Calculated properties

With r²SCAN linear response, we obtain for RbFeF4 (P4/mmm) (transition: Néel) a Curie-Weiss temperature by linear response of -506 K, a magnon bandwidth by linear response of 59 meV and a magnon speed by linear response of 24.5 km/s.
With PBE, we obtain for rock-salt EuTe (Fm-3m) a density of 6.64 g/cm³, an energy above competing phases of -376 meV/atom, a cohesive energy of 3.87 eV/atom and a states at Fermi level of 0.31 per eV per atom. When it is measured, the density is 6.461 g/cm³.
With r2SCAN, we obtain for Mg2SiSe4 (Pna21, #33) a density of 3.54 g/cm³, an energy above competing phases of 65 meV/atom and a cohesive energy of 3.62 eV/atom.
With r2SCAN, we obtain for Cr2OsSi (chromium osmium silicide) (F-43m, #216) a density of 10.49 g/cm³, an energy above competing phases of 63 meV/atom, a cohesive energy of 5.11 eV/atom and a states at Fermi level of 0.60 per eV per atom.
Calculations on BaPdGe (P213) with r2SCAN yield a net magnetic moment of 0.00 μB per atom.
Calculations on Fe2ThPaN4 (P4/mmm) with r2SCAN yield a volume of 12.3 Å³ per atom.
Calculations on MgCoCrO4 (magnesium cobalt chromium oxide) (Imma, #74) with r²SCAN+U yield a net magnetic moment of 0.00 μB per atom.
Calculations on LiCaRh4B4 (F222) with r2SCAN yield a volume of 13.9 Å³ per atom.